Computed values

zeta′-Au5Sn, under 5 GPa pressure by HSE06 -> lowest zone-centre optic mode frequency (negative when imaginary) 43.71 cm-1
HfZr2 (P6/mmm) by PBEsol -> lowest zone-centre optic mode frequency (negative when imaginary) 90.33 cm-1
4H-Ag, -2% isotropic strain within the (0001) plane by EAM (force field) -> lowest zone-centre optic mode frequency (negative when imaginary) 51.58 cm-1
CaAuAs (P63mc, #186) by PET-MAD-S 1.6 (machine-learned potential) (remark: doubtful) -> lowest zone-centre optic mode frequency (negative when imaginary) 26.68 cm-1
2H-NbS2, uniaxial strain ε = +1% along [11-20] by rVV10 -> lowest zone-centre optic mode frequency (negative when imaginary) 32.32 cm-1
Pd2B (P63/mmc, #194) by PBEsol -> lowest zone-centre optic mode frequency (negative when imaginary) 45.53 cm-1
Sc2SbTe (R3m, #160) by PET-MAD-S 1.6 (machine-learned potential) -> lowest zone-centre optic mode frequency (negative when imaginary) 105.2 cm-1
Mg2AuRh (P4/mmm, #123) by PBEsol -> lowest zone-centre optic mode frequency (negative when imaginary) 107.5 cm-1, phonon-limited basal-plane resistivity at 300 K 6.872 uOhm cm, phonon contribution to the c-axis resistivity at 300 K 6.249 uOhm cm, e-ph coupling constant 0.140, conduction-electron mean free path at 300 K 29.70 nm
Zn2PtO4 (Cmmm) by r2SCAN -> lowest zone-centre optic mode frequency (negative when imaginary) 64.23 cm-1, direction-averaged optical dielectric constant 4.977, isotropically averaged refractive index n(λ → ∞) 2.231
TeSe3O8 (Ama2), -1% uniaxial strain along [010] by PET-OMat-S+D3(BJ) (machine-learned potential) -> lowest zone-centre optic mode frequency (negative when imaginary) -51.39 cm-1
FeNi7 (Fm-3m) by MACE-MPA-0 (machine-learned potential) -> lowest zone-centre optic mode frequency (negative when imaginary) 133.8 cm-1
AlB2-type MgB2 (P6/mmm, #191), +1.5% shear, axes [1-100] and [11-20] by HSE06 -> lowest zone-centre optic mode frequency (negative when imaginary) 334.0 cm-1
AlB4N3P2 (Cm, #8) by r2SCAN -> lowest zone-centre optic mode frequency (negative when imaginary) 200.4 cm-1
Ta2O5 (Cmmm, #65), -1% isotropic strain within the (001) plane by PBEsol -> lowest zone-centre optic mode frequency (negative when imaginary) -37.93 cm-1
MgCu2SiS4 (I-42m, #121), +2.25% isotropic strain within the (001) plane by PBEsol -> lowest zone-centre optic mode frequency (negative when imaginary) 82.49 cm-1, direction-averaged optical dielectric constant 6.978, isotropically averaged refractive index n(λ → ∞) 2.642, birefringence (ne − no) 0.035
Co2NbSi2 (I4/mmm), +0.8% biaxial strain in the (100) plane by r2SCAN -> lowest zone-centre optic mode frequency (negative when imaginary) 146.1 cm-1